Simulation summary

cubic boron monophosphide, +1% uniaxial deformation along [111], cell otherwise fixed; DFT (PBEsol); avg. NN distance r_NN 1.962 Å; shortest B–X distance (X in the first shell) 1.962 Å; longest B bond length in the first coordination shell 1.973 Å
TiSiC2 in P3m1, +2% uniaxial strain along [1-100], other dimensions held; DFT (r2SCAN); avg. NN distance r_NN 1.924 Å; shortest Ti–X distance (X in the first shell) 1.984 Å; longest Ti bond length in the first coordination shell 2.126 Å